1. PrPtSb (P63mc): r²SCAN resistivity times mean free path along worst axis 82.6 ×10⁻¹⁶ Ω m²
2. Pd7CuAg4 (P-3m1): r²SCAN resistivity times mean free path along worst axis 20.5 ×10⁻¹⁶ Ω m²
3. Mg3Rh2AgIn3 (P-62m): r²SCAN resistivity times mean free path along worst axis 17.1 ×10⁻¹⁶ Ω m²
4. Ba4SrIr (C2/c): r²SCAN resistivity times mean free path along worst axis 74.9 ×10⁻¹⁶ Ω m², spin polarisation of current 8 %
5. Rh4CuGe2 (R-3m): r²SCAN resistivity times mean free path along worst axis 11.8 ×10⁻¹⁶ Ω m²
6. Sc3Pt4Al (P4/mmm): r²SCAN resistivity times mean free path along worst axis 16.4 ×10⁻¹⁶ Ω m²
7. La3Fe2Si2N3 (I4/mmm): r²SCAN resistivity times mean free path along worst axis 89.3 ×10⁻¹⁶ Ω m², spin polarisation of current 65 %
8. Ni2Zn (P2/m): r²SCAN resistivity times mean free path along worst axis 10.8 ×10⁻¹⁶ Ω m², spin polarisation of current 35 %